First-principles data

compound; space group; method; cell volume per atom [Å3/atom]
SiGe3; P-4m2; MACE-MPA-0 (machine-learned potential); 22.4
KSbS2; #15; PET-OMAD-S (machine-learned potential); 28.6